At the detailed balance with unit sticking on r²SCAN+rVV10//rev-vdW-DF2 level, Si(CH3)3(OH) adsorbed on Mo(110) (remark: the same calculation in rev-vdW-DF2 missed its lab check on binding energies) shows a log10 of the thermal desorption rate constant k_des in s⁻¹ at 200 °C of 4.9, a log10 of the thermal desorption rate constant k_des in s⁻¹ at 300 °C of 6.9 and a log10 of the thermal desorption rate constant k_des in s⁻¹ at 400 °C of 8.3.
According to detailed balance with unit sticking on optB88-vdW//rev-vdW-DF2, Mo((CH3)3CN)2(N(CH3)2)2 adsorbed on Mo/Si-terminated tetragonal MoSi2(110) (remark: the same calculation in rev-vdW-DF2 missed its lab check on binding energies) has a log10 of the thermal desorption rate constant k_des in s⁻¹ at 200 °C of -10.4, a log10 of the thermal desorption rate constant k_des in s⁻¹ at 300 °C of -4.4 and a log10 of the thermal desorption rate constant k_des in s⁻¹ at 400 °C of -0.1.